Calculations on an O atom (bonded to 2 In, 1 Ga and 1 Zn; 2.86 Å from the defect) at an O vacancy holding one H (charge -1; as H on metal; the missing O was bonded to 2 Ga and 1 Zn; nearest metals Ga at 1.9 Å, Zn at 2.1 Å, Ga at 2.7 Å, Ga at 3.1 Å and Zn at 3.4 Å) in InGaZnO₄ in the amorphous state with r²SCAN (remark: such values missed their lab check; a learned potential made the glass; it may ionize in a larger cell; metals trap two of the electrons, and in HSE06 such forms are almost never as stable as charge +1) yield a NQCC C_Q for ¹⁷O of 2.36 MHz and an asymmetry parameter of the nuclear quadrupole interaction of 0.53.